Calculated properties

Formula & Space group & Case & Functional & Remark & Result \\
\hline
WC & P-6m2 & free-standing 0.71 nm thick (0001) film, 5 atomic layers, both faces W-terminated, with 6.8 N atoms/nm² adsorbed in an ordered layer on the top face, 300 K, current along [11-20], by projection on atomic spheres & r²SCAN & - & ballistic conductance fraction on the N adatoms 6.4 %; fraction of the ballistic conductance carried by layer 1 from the top (W) 38.0 %; fraction of the ballistic conductance carried by layer 2 from the top (C) 3.1 %; fraction of the ballistic conductance carried by layer 3 from the top (W) 14.9 %; fraction of the ballistic conductance carried by layer 4 from the top (C) 3.8 %; fraction of the ballistic conductance carried by layer 5 from the top (W) 33.8 % \\
ZrSi2 & Cmcm & free-standing 0.55 nm thick (001) film, 3 atomic layers thick, [100] transport at 300 K, states projected onto atom-centered spheres & r²SCAN & - & layer-resolved ballistic conductance fraction (layer 1 from the top, mixed Zr–Si plane) 38.9 %; layer-resolved ballistic conductance fraction (layer 2 from the top, mixed Zr–Si plane) 22.1 % \\
Ag & Fm-3m & free-standing 1.19 nm thick (111) film, slab of 5 atomic layers, ordered N adlayer (6.9 atoms/nm²) on the top surface, 300 K, transport along [10-1], projected onto atomic spheres & r²SCAN & magnetic here, unlike the bulk, perhaps spuriously; functionals differ widely on its moments; the adsorbed layer is unstable against desorbing as molecules & ballistic conductance fraction on the N adatoms 11.7 %; layer-resolved ballistic conductance fraction (layer 1 from the top) 13.4 %; layer-resolved ballistic conductance fraction (layer 2 from the top) 15.8 %; layer-resolved ballistic conductance fraction (layer 3 from the top) 20.8 %; layer-resolved ballistic conductance fraction (layer 4 from the top) 20.4 %; layer-resolved ballistic conductance fraction (layer 5 from the top) 17.9 % \\
W2N & I41/amd & free-standing 0.64 nm thick (100) film, 3 atomic layers thick, [010] transport at 300 K, states projected onto atom-centered spheres & r²SCAN & - & layer-resolved ballistic conductance fraction (layer 1 from the top, mixed W–N plane) 40.0 %; layer-resolved ballistic conductance fraction (layer 2 from the top, mixed W–N plane) 20.0 % \\
Pt & Fm-3m & free-standing 0.68 nm thick (111) film, slab of 3 atomic layers, ordered H adlayer (7.5 atoms/nm²) on the top surface, 300 K, transport along [10-1], projected onto atomic spheres & GGA-PBEsol & - & ballistic conductance fraction on the H adatoms 0.2 %; layer-resolved ballistic conductance fraction (layer 1 from the top) 26.3 %; layer-resolved ballistic conductance fraction (layer 2 from the top) 40.0 %; layer-resolved ballistic conductance fraction (layer 3 from the top) 33.5 % \\
Re & P63/mmc & free-standing 1.91 nm thick (10-10) film, 16-atomic-layer slab, both surfaces Re-terminated and cut 0.80 Å above the next layer, T = 300 K, transport along [1-210], projected onto atomic spheres & r²SCAN & - & layer-resolved ballistic conductance fraction (layer 1 from the top) 9.1 %; layer-resolved ballistic conductance fraction (layer 2 from the top) 6.4 %; layer-resolved ballistic conductance fraction (layer 3 from the top) 6.8 %; layer-resolved ballistic conductance fraction (layer 4 from the top) 5.1 %; layer-resolved ballistic conductance fraction (layer 5 from the top) 5.6 %; layer-resolved ballistic conductance fraction (layer 6 from the top) 5.5 % \\
Pt2Al3 & P-3m1 & free-standing 0.97 nm diameter [0001] nanowire, 24 atoms per repeat, as Al14Pt10, 300 K, current along the wire, by projection on atomic spheres & r²SCAN & - & proportion of the total ballistic conductance G_bal on atoms with reduced coordination 81.0 % \\
Al3Hf & I4/mmm & free-standing 0.97 nm diameter [110] nanowire, D0_22 (TiAl3-type), 24-atom axial period as Al18Hf6, T = 300 K, axial transport, atomic-sphere projection & r²SCAN & - & proportion of the total ballistic conductance G_bal on atoms with reduced coordination 83.0 % \\
Nb3Al & Pm-3n & free-standing 0.98 nm thick (100) film, 7-atomic-layer film at 300 K, mixed Al–Nb termination at each surface, current flow along the less conducting <100> direction in the film plane, from atomic-sphere projection weights & r²SCAN & magnetic here, unlike the bulk, perhaps spuriously; functionals differ widely on its moments & layer-resolved ballistic conductance fraction (layer 7 from the top, mixed Al–Nb plane) 22.6 % \\
MoP & P-6m2 & free-standing 1.13 nm thick (11-20) film, slab of 7 atomic layers, ordered H adlayer (5.6 atoms/nm²) on the top surface, 300 K, transport along [0001], projected onto atomic spheres & r²SCAN & magnetic here, unlike the bulk, perhaps spuriously; functionals differ widely on its moments & layer-resolved ballistic conductance fraction (layer 6 from the top, mixed Mo–P plane) 12.2 %; layer-resolved ballistic conductance fraction (layer 7 from the top, mixed Mo–P plane) 16.8 % \\
RuSi & Pm-3m & free-standing 1.86 nm thick (110) film, 9 atomic layers, 300 K, current along [001], by projection on atomic spheres & r²SCAN & - & layer-resolved ballistic conductance fraction (layer 1 from the top, mixed Ru–Si plane) 20.7 %; layer-resolved ballistic conductance fraction (layer 2 from the top, mixed Ru–Si plane) 9.8 %; layer-resolved ballistic conductance fraction (layer 3 from the top, mixed Ru–Si plane) 8.8 %; layer-resolved ballistic conductance fraction (layer 4 from the top, mixed Ru–Si plane) 7.3 %; layer-resolved ballistic conductance fraction (layer 5 from the top, mixed Ru–Si plane) 6.9 % \\
TaAs & I41md & free-standing 2.34 nm thick (001) film, asymmetric slab of 16 atomic layers, Ta-terminated top surface, T = 300 K, transport along the lower-conductance in-plane <100> direction, projected onto atomic spheres & r²SCAN & a lower magnetic state may have been missed; the relaxation wasn't fully converged; magnetic here, unlike the bulk, perhaps spuriously & fraction of the ballistic conductance carried by layer 7 from the top (Ta) 6.3 %; fraction of the ballistic conductance carried by layer 8 from the top (As) 0.9 %; fraction of the ballistic conductance carried by layer 9 from the top (Ta) 5.5 %; fraction of the ballistic conductance carried by layer 10 from the top (As) 1.2 %; fraction of the ballistic conductance carried by layer 11 from the top (Ta) 6.8 %; fraction of the ballistic conductance carried by layer 12 from the top (As) 1.2 % \\
TaSi2 & P6222 & free-standing 1.2 nm thick (10-10) film, 17 atomic layers, symmetric Si termination, as-cut d12 = 0.66 Å to the subsurface Si layer, T = 300 K, I ∥ [1-210], atomic-sphere projection & r²SCAN & - & fraction of the ballistic conductance carried by layer 13 from the top (Si) 1.8 %; fraction of the ballistic conductance carried by layer 14 from the top (Si) 1.4 %; fraction of the ballistic conductance carried by layer 15 from the top (Ta) 19.8 %; fraction of the ballistic conductance carried by layer 16 from the top (Si) 1.6 %; fraction of the ballistic conductance carried by layer 17 from the top (Si) 7.5 % \\
CuAl2 & I4/mcm & free-standing 1.12 nm thick (101) film, 18 atomic layers, both faces Al-terminated and cut 0.34 Å above the next Cu layer, with 4.3 N atoms/nm² adsorbed in an ordered layer on the top face, 300 K, current along [1-1-1], by projection on atomic spheres & r²SCAN & partly reconstructed from the ideal cut & ballistic conductance fraction on the N adatoms 7.0 %; fraction of the ballistic conductance carried by layer 1 from the top (Al) 3.7 %; fraction of the ballistic conductance carried by layer 2 from the top (Cu) 7.7 %; fraction of the ballistic conductance carried by layer 3 from the top (Al) 2.7 %; fraction of the ballistic conductance carried by layer 4 from the top (Al) 2.3 %; fraction of the ballistic conductance carried by layer 5 from the top (Cu) 8.4 % \\
HfN & Fm-3m & free-standing 0.64 nm thick (110) film, 4 atomic layers thick, [1-10] transport at 300 K, states projected onto atom-centered spheres & r²SCAN & magnetic here, unlike the bulk, perhaps spuriously; functionals differ widely on its moments & layer-resolved ballistic conductance fraction (layer 1 from the top, mixed Hf–N plane) 31.6 %; layer-resolved ballistic conductance fraction (layer 2 from the top, mixed Hf–N plane) 18.4 % \\
NbAs & I41md & free-standing 2.95 nm thick (001) film, 20 atomic layers, unlike faces with the top one Nb-terminated, with 8.3 O atoms/nm² adsorbed in an ordered layer on the top face, 300 K, current along the less conductive in-plane <100> axis, by projection on atomic spheres & r²SCAN & - & fraction of the ballistic conductance carried by layer 12 from the top (As) 0.4 %; fraction of the ballistic conductance carried by layer 13 from the top (Nb) 4.3 %; fraction of the ballistic conductance carried by layer 14 from the top (As) 0.9 %; fraction of the ballistic conductance carried by layer 15 from the top (Nb) 6.1 %; fraction of the ballistic conductance carried by layer 16 from the top (As) 1.1 %; fraction of the ballistic conductance carried by layer 17 from the top (Nb) 7.1 % \\
OsSi & Pm-3m & free-standing 3.09 nm thick (100) film, thickness 21 atomic layers, two Si-terminated surfaces, T = 300 K, I ∥ [010], resolved by atomic-sphere weights & r²SCAN & magnetic here, unlike the bulk, perhaps spuriously; functionals differ widely on its moments; another spin state competes & fraction of the ballistic conductance carried by layer 7 from the top (Si) 1.5 %; fraction of the ballistic conductance carried by layer 8 from the top (Os) 5.2 %; fraction of the ballistic conductance carried by layer 9 from the top (Si) 1.5 %; fraction of the ballistic conductance carried by layer 10 from the top (Os) 5.2 %; fraction of the ballistic conductance carried by layer 11 from the top (Si) 1.5 % \\
HfSi2 & Cmcm & free-standing 1.89 nm thick (110) film, 32 atomic layers, symmetric Si termination, as-cut d12 = 0.38 Å to the subsurface Si layer, T = 300 K, I ∥ [001], atomic-sphere projection & r²SCAN & - & fraction of the ballistic conductance carried by layer 7 from the top (Si) 1.3 %; fraction of the ballistic conductance carried by layer 8 from the top (Si) 1.1 %; fraction of the ballistic conductance carried by layer 9 from the top (Si) 1.6 %; fraction of the ballistic conductance carried by layer 10 from the top (Hf) 4.3 %; fraction of the ballistic conductance carried by layer 11 from the top (Hf) 4.3 %; fraction of the ballistic conductance carried by layer 12 from the top (Si) 0.9 % \\
VSi2 & P6222 & free-standing 1.9 nm thick (0001) film, 9 atomic layers, 300 K, current along [11-20], by projection on atomic spheres & r²SCAN & magnetic here, unlike the bulk, perhaps spuriously & layer-resolved ballistic conductance fraction (layer 1 from the top, mixed V–Si plane) 8.2 %; layer-resolved ballistic conductance fraction (layer 2 from the top, mixed V–Si plane) 10.1 %; layer-resolved ballistic conductance fraction (layer 3 from the top, mixed V–Si plane) 12.7 %; layer-resolved ballistic conductance fraction (layer 4 from the top, mixed V–Si plane) 10.8 %; layer-resolved ballistic conductance fraction (layer 5 from the top, mixed V–Si plane) 13.0 %; layer-resolved ballistic conductance fraction (layer 6 from the top, mixed V–Si plane) 14.4 % \\
Mo & Im-3m & free-standing 4.91 nm thick (110) film, 22 atomic layers thick, [1-1-1] transport at 300 K, states projected onto atom-centered spheres & r²SCAN & - & layer-resolved ballistic conductance fraction (layer 13 from the top) 4.4 %; layer-resolved ballistic conductance fraction (layer 14 from the top) 4.4 %; layer-resolved ballistic conductance fraction (layer 15 from the top) 4.4 %; layer-resolved ballistic conductance fraction (layer 16 from the top) 4.4 %; layer-resolved ballistic conductance fraction (layer 17 from the top) 4.3 %; layer-resolved ballistic conductance fraction (layer 18 from the top) 4.2 % \\
TiSi2 & Cmcm & free-standing 2.93 nm thick (010) film, 21 atomic layers thick, Si surface and Ti subsurface layers 1.99 Å apart on each side before relaxation, [100] transport at 300 K, resolved by projection onto atom-centered spheres & r²SCAN & - & fraction of the ballistic conductance carried by layer 7 from the top (Ti) 8.5 %; fraction of the ballistic conductance carried by layer 8 from the top (Si) 0.8 %; fraction of the ballistic conductance carried by layer 9 from the top (Si) 0.8 %; fraction of the ballistic conductance carried by layer 10 from the top (Ti) 7.8 %; fraction of the ballistic conductance carried by layer 11 from the top (Si) 1.7 % \\
Al3Ti & I4/mmm & free-standing 3.21 nm thick (001) film, Al3Ti-type (D022), 15 atomic planes, Al-terminated top and bottom, 300 K, transport direction [010], resolved by projection onto atomic spheres & r²SCAN & - & fraction of the ballistic conductance carried by layer 1 from the top (Al) 1.3 %; layer-resolved ballistic conductance fraction (layer 2 from the top, mixed Al–Ti plane) 10.8 %; fraction of the ballistic conductance carried by layer 3 from the top (Al) 0.9 %; layer-resolved ballistic conductance fraction (layer 4 from the top, mixed Al–Ti plane) 13.0 %; fraction of the ballistic conductance carried by layer 5 from the top (Al) 1.4 %; layer-resolved ballistic conductance fraction (layer 6 from the top, mixed Al–Ti plane) 13.7 % \\